We ran rev-vdW-DF2 on SiCH3 adsorbed on Pt(111) and found that its d_min(Si–Pt), adsorbate Si to surface Pt is 2.30 Å, its length of the C–H bond in the adsorbed state is 1.10 Å and its length of the C–Si bond in the adsorbed state is 1.86 Å.